Computed values

| Crystal | Case | Theory | Radial distance R of the 4 nearest B atoms from N [Å] | Force constant k of the N–B stretch (4 nearest B atoms) [eV/Å²] |
|---|---|---|---|---|
| cubic boron monoarsenide | N_As defect, charge state q = 0 | r²SCAN | 1.72 | 2.0 |
| c-boron nitride | - | r²SCAN | 1.56 | 9.3 |